| compound | space group | system | method | result |
|---|---|---|---|---|
| Ga3PtLa | Fmm2 | - | WC | density of states within about 0.4 eV of the Fermi level 0.462 states/eV per atom |
| CrTa2C3 | P-3m1 | Cu atom occupying a Cr lattice site (CuCr), 1 out of 8 | r2SCAN | density of states within about 0.4 eV of the Fermi level 0.284 states/eV per atom; spin polarisation near the Fermi level 7.67 %; net spin moment of the cell 15.45 μB; largest spin moment on one atom 2.309 μB |